Calculated properties

Compound	Symmetry	Case	Functional	Result	measured
FeCuO₃	R3̄, #148	-	r²SCAN+U, quasi-harmonic to first order	coefficient of linear thermal expansion (CLTE) in the c direction at 300 K from r2SCAN with a Hubbard U correction 8.3 ppm/°C	-
Y3Ni4Zn2	Amm2	-	r²SCAN+rVV10	ρ 6.91 g/cc; decomposition energy ΔE_d (compound minus competing phases) 55 meV atom⁻¹; cohesive energy per atom 4.37 eV atom⁻¹; electronic density of states at the Fermi level N(E_F) 0.70 per eV per atom	-
ordered Cd₀.₈Zn₀.₂S	R3m, #160	-	DFT-HSE06	calculated E_g (direct) 2.20 eV	-
CuScTe2	R3m	-	DFT-r2SCAN	calculated E_gap 0.24 eV	-
Mo₄Zr₉O₃	P6₃/mmc, #194	-	DFT-r2SCAN	G 72 GPa; Young's modulus of elasticity 190 GPa	-
DyFe2Si2	I4/mmm	(116) surface	DFT-r2SCAN	surface energy per unit area 1.84 J m-2	-
kappa-Al₂O₃	-	-	DD-RSH-CAM	calculated E_gap 9.08 eV	Al2O3 (hR10, R-3c): band gap = 8.7 eV (ceramic, >99% purity)
Na₂O	Fm3̄m, #225	-	HSEsol	net magnetization 0.00 Bohr magnetons per atom	-
TaTiGaO₆	P4₂nm, #102	gap: G0W0, wavelength: 193, period: 100, width: 30, height: 150	r²SCAN with the gap of G0W0 from r²SCAN, with independent particles	real part of the film's complex refractive index at 193 nm 2.27; extinction coefficient k of the film at 193 nm 0.98	-
InPd₂Y₄Ge₄(201̄) surface	C2/m, #12	-	DFT-r2SCAN	WF 3.94 eV	-
InCdAgS₃	C222₁, #20	start: r²SCAN, carriers: holes	G0W0 from r²SCAN, with spin-orbit coupling where it matters, averaged at 300 K, over all directions	direction-averaged hole mass from G0W0 1.02 m₀	-
InAsSe	Pnma, #62	-	HSE06, with r²SCAN's spin-orbit correction	calculated absorber energy bandgap (E_g) in the photodiode 1.24 eV	-
MoBa₃O₆	Fm3̄m, #225	-	DFT-r2SCAN	volume per atom 17.2 Å³ per atom	-
SrZnBi2	I4/mmm	(114) surface	DFT-r2SCAN	WF 3.56 eV	-
PtRhCa₂P₂	Pmc2₁, #26	-	the Boltzmann equation for a metal (on r²SCAN's electron-phonon coupling, with PBEsol's spin-orbit correction)	electron mean free path λ at 300 K (r2SCAN, with any SOC correction) 2.1 nm; ρ_ph(300 K) 113.51 micro-ohm cm; electrical resistivity of a square nanowire 8 nm wide at 300 K (r2SCAN, with any SOC correction) 82.5 micro-ohm cm; electron transport relaxation time τ_tr at 300 K (Drude model, r2SCAN, incl. any SOC correction) 6.7 fs; resistivity anisotropy ρ_max/ρ_min (r2SCAN, with any spin-orbit correction) 2.81; electrical resistivity due to phonon scattering at 300 K in the direction of highest conductivity (r²SCAN plus any spin-orbit coupling correction) 71.56 micro-ohm cm	-
NbTeSe	R3m, #160	-	r²SCAN, from the optical spectrum	plasma frequency ω_p of the free electrons 2.51 eV	-